Simulation summary

Compound; Space group; Case; Functional; Result
CoNiCu; P4/nmm; (100) surface, 3.7 Å film; SCAN+rVV10; "density of states within about 0.2 eV of the Fermi level 0.680 states/eV per atom; spin polarisation near the Fermi level -54.75 %; largest spin moment on one atom 2.074 μB"
W2MoGe3Si3; I4mm; (110) surface, 6.9 Å film; DFT-PBEsol; density of states within about 0.2 eV of the Fermi level 0.709 states/eV per atom
CoAu3Al6; P3m1; (11-20) surface, 4.2 Å film; BEEF-vdW; work function 4.71 eV
As₇Ga₆In; #44; substitutional antimony on the arsenic site (SbAs) (site 4 of 4), 1 in 14; DFT-r2SCAN; substitution energy 0.59 eV